Computed values

cation-codoped polar orthorhombic HfO₂ containing Gd (3.12% of cation sites) and Nb (3.12% of cation sites), zero stress, one Hf₃₀GdNbO₆₄ special quasirandom structure (SQS); LDA; mean static permittivity (at fixed strain): 21.7; static permittivity along the long axis a (at fixed strain): 19.5; static permittivity along b (at fixed strain): 24.1; static permittivity along the polar axis c (at fixed strain): 21.5
[P(OH)]⁻ → OH + P⁻ (gas phase); ωB97M-V//ωB97X-D3(BJ) (remark: not checked against measurements); dissociation energy at 0 K: 3.66 eV
C substituting for Si at the (110) twin boundary in MnP-type NiSi, one solute atom per 0.68 nm²; RPBE (remark: not checked against measurements; the solute relaxes over 1 Å off that site); segregation energy from a substitutional site in bulk NiSi (negative if bound) (most stable site): -0.51 eV
dissociation step *CNH₂ → *NH₂ + *C on the (110) facet of W; harmonic transition-state theory on RPBE//rev-vdW-DF2; log10 of the forward rate constant in s⁻¹ (200 °C): 4.4; log10 of the forward rate constant in s⁻¹ (300 °C): 6.0; log10 of the forward rate constant in s⁻¹ (400 °C): 7.2; log10 of the backward rate constant in s⁻¹ (300 °C, per site at unit coverages): -0.5
P42/nmc tetragonal HfO₂, Sr on 3.12% of cation sites, compensating O vacancies on 1.56% of O sites, on a (001) polar-phase template at -2% epitaxial strain, in its own energetically favored orientation, one Hf₃₁SrO₆₃ quasirandom configuration; PBEsol (remark: not checked against measurements; the tetragonal cell is distorted, and is tetragonal only on average); calculated band gap (counting any defect levels): 4.25 eV
amorphous HfO₂ with 6.7 F/nm², ligand transfer F* + AlH(CH3)2 → H* + AlF(CH3)2, which hands H to a top Hf atom (originally bonded to 5 F and 1 O), simulation cell with a 1.19 nm² cross-section parallel to the surface; r2SCAN+rVV10 (remark: one patch of a glass that a learned potential made; the surface is metastable, as it has a lower form); zero-point correction to the activation barrier (from the adsorbed state): -0.02 eV; zero-point correction to the transition-state energy (relative to the separated reactants): 0.09 eV; zero-point correction to the adsorption energy before reaction: 0.12 eV; zero-point correction to the reaction energy (from the separated reactants to the separated products): 0.02 eV
CuAu-type InGaAs₂, In on the As site, spin-polarized, total moment 1 μB at charge state +1 and 0 μB at charge state 0; HSE06 + one-dimensional multiphonon theory (remark: other routes probably dominate; such values missed their lab check badly, and real capture can be far faster); direct multiphonon capture cross-section at 300 K (electron capture at charge +1): 1e-16 cm²; direct multiphonon capture cross-section at 150 K (electron capture at charge +1): 7.2e-17 cm²; direct multiphonon capture cross-section at 450 K (electron capture at charge +1): 1e-16 cm²; direct multiphonon capture coefficient at 300 K (electron capture at charge +1): 6.3e-09 cm³/s; activation energy of the capture cross-section near 300 K (electron capture at charge +1): 0.00 eV
gas-phase dissociative electron attachment e⁻ + RhCp(CO)(SMe2) → Rh(CO)(SMe2)⁻ + Cp; ωB97M-V//ωB97X-D3(BJ) (remark: not checked against measurements); thermochemical threshold energy at 0 K: 2.62 eV
zinc-blende indium phosphide (F4̄3m), Bi dopant on an In site, charge state 0, 1×10²⁰ defects per cm³; r2SCAN + T-matrix and Boltzmann transport (remark: this method missed its lab check); lattice thermal conductivity at 200 K: 26.4 W/(m K); lattice thermal conductivity at 400 K: 15.6 W/(m K); lattice thermal conductivity at 600 K: 11.0 W/(m K)
zinc-blende GaAs (F-43m); PBEsol; distance from As to Ga (the 4 nearest Ga): 2.46 Å; stretching force constant between As and Ga (the 4 nearest Ga): 5.9 eV/Å²
amorphous ternary oxide containing indium and zinc in a mole ratio of 1 to 1, O atom (bonded to 2 In and 2 Zn; 3.38 Å from the defect) at an O vacancy holding one H (charge +1; as H on metal; the missing O was bonded to 1 In and 3 Zn; nearest metals Zn at 1.9 Å, Zn at 2.0 Å, Zn at 2.2 Å, In at 2.4 Å and Zn at 3.0 Å); r2SCAN (remark: not checked against measurements; a learned potential made the glass; without the cell's charged background, about 0.2 eV higher per unit of positive charge; with the core hole its sign may differ); initial-state O 1s binding-energy shift (relative to its element's mean in the defect-free film): -0.16 eV; initial-state O 1s binding-energy shift (relative to the same atom without the defect): 0.27 eV
beta-silicon nitride, Tc dopant on a Si site, minimum-energy configuration at every charge state; HSE06 (remark: not checked against measurements); change in formation energy at a hydrostatic volume change of -1.5% (charge -1, Fermi level at the valence band top): 199 meV; change in formation energy at a hydrostatic volume change of +1.5% (charge -1, Fermi level at the valence band top): -201 meV; change in formation energy at -2% biaxial strain in the (001) plane (charge -1, Fermi level at the valence band top): 262 meV; change in formation energy at +2% biaxial strain in the (001) plane (charge -1, Fermi level at the valence band top): -331 meV; change in formation energy at -1% strain under uniaxial stress along [100] in the most favourable orientation (charge -1, Fermi level at the valence band top): -4 meV; change in formation energy at +1% strain under uniaxial stress along [100] in the most favourable orientation (charge -1, Fermi level at the valence band top): -122 meV